Computed values

According to binary-encounter-Bethe (BEB) theory on G0W0 levels//ωB97X-D3(BJ), gaseous SnF(OH) (name: fluoro(hydroxo)tin) (remark: not checked against measurements) has a total cross section for ionization by electron impact at 12 eV of 0.156 Å², a total cross section for ionization by electron impact at 15 eV of 0.865 Å², a total cross section for ionization by electron impact at 20 eV of 2.36 Å², a total cross section for ionization by electron impact at 30 eV of 4.47 Å², a total cross section for ionization by electron impact at 50 eV of 6.33 Å² and a total cross section for ionization by electron impact at 70 eV of 6.87 Å². According to binary-encounter-Bethe (BEB) theory on G0W0 levels//ωB97X-D3(BJ), gaseous nBuOH (name: 1-butanol) (remark: not checked against measurements) has a total cross section for ionization by electron impact at 12 eV of 0.119 Å², a total cross section for ionization by electron impact at 15 eV of 1.35 Å², a total cross section for ionization by electron impact at 20 eV of 4.30 Å², a total cross section for ionization by electron impact at 30 eV of 8.86 Å², a total cross section for ionization by electron impact at 50 eV of 12.7 Å² and a total cross section for ionization by electron impact at 70 eV of 13.7 Å².